Computed values

[rVV10] W2Ta2O11 (R-3m, rhombohedral), two-dimensional structure, 2-layer-thick film: electron affinity (EA) = 6.1 eV
[optPBE-vdW] CuPbF4(100) surface (C2/m, monoclinic), 11.7 Å thick film: electron affinity (EA) = 6.3 eV
[r2SCAN+rVV10] calcium nitride hydride(11-20) surface (R-3m, rhombohedral), 7.1 Å thick film: electron affinity (EA) = 1.5 eV
[HSE06] BeK2Rb2As2(11-20) surface (R-3m, rhombohedral), 11.4 Å thick film: electron affinity (EA) = 1.9 eV
[HSE06] Ga2AgAsSe2(100) surface (I-4m2, tetragonal), 8.0 Å thick film: electron affinity (EA) = 4.4 eV
[r2SCAN+D4] NaAgF2 (C2/m), (100) surface, 13.6 Å film: electron affinity (EA) = 3.7 eV
[HSE06] LiO2Cl, substitutional S on the Cl site (S_Cl) in a sheet, 1 out of 8 (remark: doubtful): electron affinity (EA) = 2.3 eV
[HSE06] SnSiTe3 (P-31m, trigonal), two-dimensional structure, 1-layer (remark: doubtful): electron affinity (EA) = 4.9 eV
[HSE06] LiGeBiTe3(11-20) surface (P3m1, trigonal), 8.5 Å thick film: electron affinity (EA) = 3.6 eV
[r2SCAN+D4] CdMgSSe(010) surface (Pmc2_1, orthorhombic), 14.4 Å thick film: electron affinity (EA) = 4.1 eV
[r2SCAN] Al2GaAs2Sb(010) surface (Imm2, orthorhombic), 6.2 Å thick film: electron affinity (EA) = 4.7 eV
[PBEsol] NiLaO6I(11-20) surface (P312, trigonal), 5.2 Å thick film: electron affinity (EA) = 5.8 eV
[PBEsol] tellurium dioxide(010) surface (Fdd2, orthorhombic), 7.9 Å thick film: electron affinity (EA) = 3.1 eV
[HSE06] Mg2V3O8 (C2/m), (100) surface, 4.9 Å film: electron affinity (EA) = 1.9 eV
[BLYP] Li2FrAs(010) surface (Pmmn, orthorhombic), 17.6 Å thick film: electron affinity (EA) = 1.9 eV
[r2SCAN] Mo3CsS3(0001) surface (P6_3/m, hexagonal), 8.8 Å thick film: electron affinity (EA) = 4.0 eV
[r2SCAN] Pb5STe4 (C2/m), (110) surface, 8.5 Å film: electron affinity (EA) = 3.6 eV
[HSE06] ScLuLa2O6(11-20) surface (P-6m2, hexagonal), 7.5 Å thick film: electron affinity (EA) = 1.3 eV
[HISS] LaTeO4F(010) surface (C2/m, monoclinic), 7.6 Å thick film: electron affinity (EA) = 3.2 eV
[rev-vdW-DF2] Al2InPSb2(11-20) surface (P3m1, trigonal), 10.7 Å thick film: electron affinity (EA) = 4.3 eV
[HSE06] sodium antimony disulfide, (001) thin film, ~11 Å thick, outermost Na replaced by Ag: electron affinity (EA) = 4.6 eV
[WC] BiAs3Se6(010) surface (P2_1/m, monoclinic), 3.8 Å thick film: electron affinity (EA) = 3.7 eV
[LDA] Al2BPAs2(11-20) surface (P3m1, trigonal), 5.6 Å thick film: electron affinity (EA) = 4.6 eV
[PBEsol] aluminum monoxycarbide(110) surface (I-42d, tetragonal), 7.8 Å thick film: electron affinity (EA) = 3.9 eV
[TASK] Cs2MgSnTe4 (I-42m), (100) surface, 13.6 Å film: electron affinity (EA) = 3.4 eV
[r2SCAN] Pb7S2Se2Te3(110) surface (P-1, triclinic), 8.5 Å thick film: electron affinity (EA) = 3.7 eV
[PBEsol] Ba2PI(11-20) surface (R-3m, rhombohedral), 7.0 Å thick film: electron affinity (EA) = 2.2 eV
[r2SCAN] NbNaK2Se4(100) surface (I-42m, tetragonal), 12.0 Å thick film: electron affinity (EA) = 3.9 eV
[r2SCAN+SOC] RbSrCl3 (Pnma), (100) surface, 7.9 Å film: electron affinity (EA) = 1.7 eV
[PBEsol] ZrLa2MgO6(010) surface (P2_1/c, monoclinic), 8.6 Å thick film: electron affinity (EA) = 2.2 eV
[HISS] gallium tantalate(010) surface (Pbcn, orthorhombic), 5.8 Å thick film: electron affinity (EA) = 3.0 eV
[HSEsol] YScN2 (I41/amd), (110) surface, 13.3 Å film: electron affinity (EA) = 2.2 eV